DFT results

HBr/α-cristobalite SiO2(101) with 4.9 Cl nm⁻², not dissociated, surface concentration 0.61E14 cm-2 | r2SCAN+rVV10 | shortest adsorbate-surface Br(ads)···Cl(surf) contact (non-bonded) 3.38 Å | largest change in Br–H bond distance upon adsorption 0.002 Å